Simulation summary

hafnium ditelluride (space group P-3m1, no. 164)
functional: PBE+D3(BJ)
density of states within about 0.2 eV of the Fermi level: 0.297 states/eV per atom
mean Fermi velocity: 5.168 10⁵ m/s